Simulation summary

crystal & symmetry & system & functional & remark & result \\
\hline
IrAl$_3$ & #194 & substitutional mercury on the aluminum site (HgAl) (3-fold site), 1.85% Hg-doped & DFT-HSE06 & - & density of states within about 0.4 eV of the Fermi level 0.156 states/eV per atom \\
RhCo6Ni2Al3 & Fmmm & - & DFT-PBEsol & doubtful: it relaxed to a cell whose proportions differ from the given one's by over 8% & density of states within about 0.4 eV of the Fermi level 1.195 states/eV per atom; spin polarisation near the Fermi level -45.90 %; largest spin moment on one atom 1.321 μB \\
LaYAsSb & #160 & neutral antimony vacancy (VSb), 28-site supercell & DFT-r2SCAN & - & density of states within about 0.4 eV of the Fermi level 0.291 states/eV per atom \\
YSc2Pd4In & R-3m & - & AM05 & - & density of states within about 0.4 eV of the Fermi level 0.589 states/eV per atom \\
CaPdAuAl2 & Fmm2 & - & HSE12s+SOC & - & density of states within about 0.4 eV of the Fermi level 0.414 states/eV per atom \\
Ga$_5$AlN$_5$As & #8 & substitutional phosphorus on the nitrogen site (PN) (site 3 of 5), 1 out of 15 & DFT-PBEsol & - & density of states within about 0.4 eV of the Fermi level 0.047 states/eV per atom \\
MnFeSi$_2$ & #123 & neutral antisite silicon on the iron sublattice (SiFe), 32-site supercell & SCAN+rVV10 & doubtful: a missing or small moment may come from starting with too little spin, or none & density of states within about 0.4 eV of the Fermi level 0.577 states/eV per atom \\
PdBiTe & P213 & - & SCAN+rVV10 & - & density of states within about 0.4 eV of the Fermi level 0.435 states/eV per atom \\